DFT results

PBE+D3(BJ) run on In3PSb2 in Imm2, (010) facet, 13.4 Å film finished: VBM depth below vacuum = 4.56 eV